First-principles data

MoSeTe in Pmmn was studied in DFT (r2SCAN), where its hole mass (harmonic mean over directions) equals 1.347 m_e. Within DFT (r2SCAN), AlBN2 in P-4m2 (biaxial ε∥ = -1%, (100) plane) is found to have a mean electron mass of 0.41 m_e. Within PBEsol+D3(BJ), GaAl2N3 in P3m1 (17% unlike-species pairs, P3m1 ordering) (remark: doubtful: it includes the strain energy of another functional's geometry) is found to have an energy of formation of -1.19 eV/atom. Within DFT (PBE), Li2TaVO6 in R-3 is found to have an energy of formation of -2.46 eV/atom.